First-principles data

| Crystal | Space group | Case | Theory | Remark | Result |
|---|---|---|---|---|---|
| a single Zn adatom at a B step (with a triangular microfacet) of Au(111) | - | - | transition-state theory on r²SCAN+rVV10 | this method missed its lab check on barriers; the prefactor is assumed, and may be tenfold off | rate constant k(25 °C) per path for descent of the step by the exchange mechanism 2.9e+10 s⁻¹; rate constant k(100 °C) per path for descent of the step by the exchange mechanism 6.7e+10 s⁻¹ |
| first transition state in the aqueous cleavage of the Si-O bond of Si(CH2OH)(OH)2-OSiH3 (a cluster model of a low-k film or a silane's monolayer) by F⁻ | - | 3 further explicit waters, etchant at 1 mol/L, associative path; at this point: Si-F forms | B3LYP-D4/C-PCM | - | Si–O(leaving group) distance 1.683 Å; magnitude of the imaginary frequency ν‡ 145 cm⁻¹; interatomic distance r(Si-F) for the developing bond 2.177 Å; angle of the bond being formed to the leaving-group bond 176 ° |
| CuAu-type InGaAs2 | - | substitutional Be impurity at the Ga site next to an As-site vacancy (Be(Ga)–V(As)), In and Ga in alternate (001) planes (the real alloy is mostly random), charge +2, Cs symmetry, local vibrational mode: the 3rd highest of 3 | r2SCAN meta-GGA | - | harmonic wavenumber ν̃ 304 cm⁻¹; ω_harm (64-site cell, 1 k-point) 309 cm⁻¹ |
| amorphous oxide of Ga and Zn in the atomic ratio 1:5 | - | Zn atom (bonded to 4 O; 3.42 Å from the defect) at an O vacancy (charge +2; the missing O was bonded to 2 Ga and 1 Zn; nearest metals Ga at 2.1 Å, Zn at 2.6 Å, Zn at 3.0 Å, Ga at 3.3 Å and Zn at 3.4 Å) | LAK on r²SCAN geometries | such values missed their lab check; a learned potential made the glass; the sign means little, as η is near 1 | ⁶⁷Zn C_Q -10.3 MHz |
| hydroxylated m-HfO2(-111) with 2.3 terminal OH, 2.3 bridging OH and 2.3 H2O per nm² | - | C atom (in C5H7O2; bonded to 3 H and C; C-C 1.49 Å) of reacted acetylacetone (enol) (split into C5H7O2 (on Hf) and H (on O)), θ = 0.76 nm⁻² | PBEsol ΔSCF on r²SCAN+rVV10 geometries | its lab check passed, but had no case like this; other products may be lower | binding energy E_b of the carbon 1s level with respect to the vacuum level of the surface without adsorbates (calibrated to one measured line) 289.51 eV |
| reaction MoCp(CO)2(NO)* → MoCp(CO)(NO)* + CO* on Mo(110) precovered with 9.1 CO per nm² | - | slab cell with a surface area of 1.75 nm² | optB88-vdW//rev-vdW-DF2 | the same calculation in rev-vdW-DF2 missed its lab check on clean surfaces' barriers; an adsorbed state may be short-lived; the barrier may be too high, as the path starts above the reactants' lowest state | transition-state energy relative to the adsorbed reactant 1.61 eV |
| Rh | Fm-3m | randomly placed Sb atoms on Rh sites, 2.9 per 100 lattice sites, atoms at rest, averaged over directions | r²SCAN + Kubo-Greenwood on PBEsol geometries | - | residual electrical resistivity 10.6 μΩ-cm; residual electrical resistivity normalized by defect concentration 3.7 μΩ cm per % of sites |
| α-cristobalite SiO2(101) with 4.9 single silanols per nm² | - | reaction O-Zr(NEtMe)3* → O-ZrH(NEtMe)2* + MeN=CHMe (β-hydride elimination; following O-H* + Zr(NEtMe)4 → O-Zr(NEtMe)3* + HNEtMe; the grafted Zr is bonded to one O and one OH of the surface), 1.63 nm² cell | HSE06-D3(BJ)//r²SCAN+rVV10 | - | E_LUMO of the reacted slab vs. vacuum (any gas-phase product removed) -1.44 eV |
| reaction SiH3CH3* → CH3* + SiH3* on Si-terminated tetragonal MoSi2(112) precovered with 1.8 C6H6 per nm² | - | slab cell with a surface area of 1.65 nm² | r²SCAN+rVV10//rev-vdW-DF2 | the same calculation in rev-vdW-DF2 missed its lab check on clean surfaces' barriers | transition-state energy relative to the adsorbed reactant 1.66 eV; TS energy vs. gas-phase reactant 1.25 eV |
| interstitial Ir in Si-rich a-SiN:H (13 at.% H) | - | charge 0 e, most stable site in each amorphous cell, cell-averaged | r2SCAN meta-GGA | the glass is a bond-switching model; an electronic state is unsure | total magnetization 1 Bohr magnetons |
| wurtzite AlN | P63mc | Be on Al's site, charge 0, spin 1/2, about C3v symmetry, nucleus: N with 4 Al at 1.89 to 1.90 Å, 2.88 Å from the atom with the most spin, mean of 3 alike | DD-PBE0 on HSE06 geometries | - | ¹⁴N isotropic hyperfine coupling constant 3.49 MHz; nitrogen-14 anisotropic hyperfine parameter (A∥ − a)/2 2.46 MHz; C_Q(¹⁴N) 0.18 MHz; Voronoi atomic spin population ρ 0.042 electrons |
| rutile SnO2 | P42/mnm | Cd on Sn's site, net spin 1 μB at charge -1 and 0 μB at charge -2 | HSE06 + one-dimensional multiphonon theory | such values missed their lab check badly, and real capture can be far faster | direct MPE electron capture cross section at room temperature (initial charge -1) 4.5e-20 cm²; direct MPE electron capture cross section at 150 K (initial charge -1) 7e-21 cm²; direct MPE electron capture cross section at 450 K (initial charge -1) 1.9e-19 cm²; direct multiphonon electron capture coefficient at room temperature for the defect in charge state -1 1.1e-12 cm³/s; activation energy of the electron capture cross-section near 300 K, charge state -1 0.08 eV |
| amorphous oxide of In and Ga in the atomic ratio 3:1 | - | O atom (bonded to 2 In and 1 Ga at 1.89 to 2.19 Å), melt-quench model no. 8, without defects | HSE06 on r²SCAN geometries | such values missed their lab check; a learned potential made the glass | ¹⁷O quadrupole coupling C_Q (eQV_zz/h) 3.44 MHz |
| MgZnO2 in space group Pmc2₁ doped to 1.3×10²¹ cm⁻³ with Ga on the Zn sublattice (6.25% of sites) | - | non-SOC calculation, ordered alloy host at its undoped r2SCAN lattice constants, periodic neutral impurity array | TASK on r²SCAN geometries | the same calculation in HSE06 missed its lab check | Burstein–Moss shift ΔE_BM (undoped host, rigid bands, same electron concentration) 1.032 eV; optical mass for the same number of electrons added to the frozen bands of the undoped host 0.515 mₑ; bare plasma energy for the same number of electrons in the rigid bands of the undoped host 1.88 eV |
| Br-substituted R3m InGaZnO4 (O-site fraction 1.56%, dopant density 7.7×10²⁰ cm⁻³) | - | layered host with Ga and Zn in separate planes, neutral periodic dopants, site surrounded by 1 Ga and 3 Zn, undoped r2SCAN lattice kept, no SOC | TASK on r²SCAN geometries | not checked against measurements | number of delocalised electrons contributed per dopant 1 |
| β-ZrF4(100) with one added ZrF4 unit | - | reaction Zr* + CO(g) → Zr(CO)* at the added Zr atom (originally bonded to 6 F), 1.54 nm² cell | rev-vdW-DF2//r²SCAN+rVV10 | not checked against measurements | reaction energy of the ligand's uptake -0.43 eV |
| unfunctionalized (10-10) face of ZnO in the wurtzite structure | - | surface Zn atom (bonded to H and 3 O; 0.9 Å below the adsorbate-free surface's top heavy atom) beside the adsorbed product of the step SiH3* → SiH2* + H* (earlier: SiH3(NiPr2) dissociates at its bond to NiPr2), θ = 0.75 nm⁻² | r²SCAN+rVV10 | the product may have lower forms | bond length d(Zn-H) 1.81 Å; shortest Zn–O bond 1.88 Å; largest bond length d(Zn–O) 1.99 Å |
| amorphous oxide of In and Zn in the atomic ratio 1:2 | - | In atom (with a share of the trapped electrons; neighbours O at 2.13, 2.14 and 2.16 Å; nearest metal Zn at 2.72 Å; 1.57 Å from the defect) at an O vacancy with one H 2.5 Å away (charge -1; as H on metal; the missing O was bonded to 1 In and 3 Zn; the metals nearest to the vacant site are In at 1.6 Å, Zn at 1.8 Å, Zn at 1.8 Å, Zn at 2.1 Å and In at 3.4 Å) | HSE06 on r²SCAN geometries | such values missed their lab check, which had only other elements; a learned potential made the glass; it may ionize in a larger cell; metals trap two of the electrons, and in HSE06 such forms are almost never as stable as charge +1 | quadrupole coupling constant C_Q of ¹¹⁵In 173 MHz; electric-field-gradient (EFG) asymmetry η 0.73 |
| amorphous oxide with a metal composition of In:Ga:Zn = 3:2:1 | - | In atom (bonded to 5 O at 2.06 to 2.15 Å), melt-quench model no. 6, without defects | HSE06 on r²SCAN geometries | such values missed their lab check, which had only other elements; a learned potential made the glass | quadrupole coupling constant C_Q of ¹¹⁵In 204 MHz |
| a-As2Se3 | - | reaction As-As + HF → As-F + H-As of one molecule with one As-As bond, selected As–As bond, r = 2.57 Å, low TS energy, attacked As bound to 2 Se and 1 As, leaving As bound to 2 Se and 1 As at 93° and 104° to the bond | PBE0-D3(BJ) on r²SCAN+rVV10 geometries | barely checked against measurements; a learned potential made the glass; other bonds change too; probably about 0.2 eV too low, to judge by coupled cluster on molecules; the highest of 2 saddles | energy of the activated complex relative to the free gas and the bare glass 0.94 eV; activation energy E_a from the lowest-energy pre-reaction state at the bond 1.20 eV |
| C | Fd-3m | Ge on a lattice site next to the H interstitial (Ge(C)–H(i)), spin magnetic moments of 1 and 0 μB in charge states 0 and -1, respectively, metastable in charge state 0 | DD-r²SCAN | the pair isn't bound at some charges; such values missed their lab check | vertical transition energy for radiative electron capture, initial charge state 0 1.35 eV; optical ionization energy (vertical) for electron detrapping from charge -1 1.66 eV; vertical emission energy for radiative capture of a hole by the defect in charge state -1 3.93 eV; vertical excitation energy from the VBM to the defect level, initial charge state 0 4.24 eV |
| interstitial C near the polar-face SiO2/4H-SiC interfaces, model 3 | - | interface 2 of a-SiO2 with the carbon face, (000-1), of 4H-SiC, depth 0.6 Å in the SiO2, 1 C + 1 O bonds in the +2 charge state, 1 C + 1 H + 1 O + 1 Si bonds in the -2 charge state | HSE06 hybrid DFT | one site in one model; a metastable level; includes a wider rearrangement of the stack; this method missed its lab check; includes rebonding | optical charge-transition level from charge +2 to +1, relative to the 4H-SiC VBM 2.76 eV; structural relaxation energy after vertical charging, q = +2 to q = +1 1.79 eV; mass-weighted structural difference between the equilibrium geometries in charge states +2 and +1 5.3 amu^½ Å |
| beta-Ga2O3 | - | substitutional Be impurity at the Ga site next to the Li interstitial (Be(Ga)–Li(i)), charge +1, spin 1/2, on the Ga site with 4 O at a mean 1.84 Å, about Cs symmetry, nucleus: Ga with 6 O at 1.91 to 2.08 Å, 2.08 Å from the atom with the most spin, mean of 2 alike | HSE06 hybrid DFT | the isotropic part lacks core polarization | ⁶⁹Ga principal hyperfine coupling constant (smallest in magnitude) -51.9 MHz; ⁶⁹Ga A-tensor eigenvalue of intermediate magnitude -52.8 MHz; principal value of A(⁶⁹Ga) with the greatest magnitude -53.7 MHz |
| gas-phase reaction Ta(GeH3)Cl4 → TaCl4 + GeH3 | - | - | ωB97M-V//PBE0-D3(BJ) | not checked against measurements | free energy change ΔG for the reaction at 700 K, 1 bar 49 kJ mol⁻¹ |
| gas-phase reaction W(PF3)3 → W(PF3)2 + PF3 | - | - | a collision-limit estimate on r²SCAN-D4//PBE0-D3(BJ) | not checked against measurements | log10 of an upper bound on the high-pressure rate constant in s⁻¹ at 200 °C -10.9; log10 of an upper bound on the high-pressure rate constant in s⁻¹ at 300 °C -5.3; log10 of an upper bound on the high-pressure rate constant in s⁻¹ at 400 °C -1.5 |
| second transition state in the aqueous cleavage of the Si-O bond of Si(CH3)2-O in the ring Si(CH3)2O(SiH2O)3 (a cluster model of a low-k organosilicate) by F⁻ | - | 3 further explicit waters, etchant at 1 mol/L, associative path; at this point: Si-O breaks | B3LYP-D4/C-PCM | - | Si–O(leaving group) distance 2.348 Å; magnitude of the imaginary frequency ν‡ 128 cm⁻¹ |
| reaction MoH2(Cp)* → MoH(Cp)* + H* on Si-terminated Mo5Si3(110) | - | - | optB88-vdW//rev-vdW-DF2 | this method puts whole depositions too far uphill | ΔE of reaction with adsorbates at infinite separation -0.34 eV |
| a single Mn adatom on Ru(0001) under 3% of biaxial tension | - | - | transition-state theory on RPBE with r²SCAN+rVV10's prefactor | not checked against measurements | hop frequency per pathway in the easiest direction at 25 °C 1.4e+09 s⁻¹; hop frequency per pathway in the easiest direction at 100 °C 6.2e+09 s⁻¹; hop frequency per pathway in the easiest direction at 250 °C 3.4e+10 s⁻¹; hop frequency per pathway in the easiest direction at 400 °C 8.9e+10 s⁻¹ |
| amorphous oxide of Ga and Zn in the atomic ratio 1:2 | - | O atom (bonded to 2 Ga and 1 Zn; to 2 Ga and 2 Zn without the defect; 1.80 Å from the defect) at an O vacancy holding two H (charge +2; as one H on metal and a hydroxyl; the missing O was bonded to 4 Zn; nearest metals Zn at 1.8 Å, Zn at 1.9 Å, Zn at 2.1 Å, Zn at 2.4 Å and Zn at 3.4 Å) | HSE06 on r²SCAN geometries | such values missed their lab check; a learned potential made the glass | ¹⁷O quadrupole coupling C_Q (eQV_zz/h) -4.73 MHz |
| the reaction Cu(P(CH3)3)(Cp)* + O* → Cu(cyclo[CCHCHCHCH])(P(CH3)3)* + OH* on Cu(111) | - | - | r²SCAN+rVV10//rev-vdW-DF2 | the same calculation in rev-vdW-DF2 missed its lab check | E_a relative to separately adsorbed reactants 0.84 eV |
| Ti | P63/mmc | Ar interstitial (Ar(i)), Ar at its preferred site, with 6 Ti in its coordination shell | r2SCAN meta-GGA | - | lowest of the three local vibrational mode energies of Ar (host atoms fixed) 31 meV; ħω_2 of Ar in the frozen host (ω_1 ≤ ω_2 ≤ ω_3) 31 meV; vibrational quantum hν of Ar in a rigid host (stiffest of three modes) 36 meV |
| ScF3(100) (5-fold-coordinated site) | - | reaction Sc* + 3 F* + CH3CN(g) → Sc vacancy + ScF3(CH3CN)(g) at a top Sc atom (originally bonded to 5 F), 1.62 nm² slab cell | r²SCAN+rVV10 | not checked against measurements; includes a rearrangement of the surface; the vacancy's form may be peculiar to r2SCAN+rVV10 | overall reaction energy, normalised to the number of atoms removed 4.11 eV |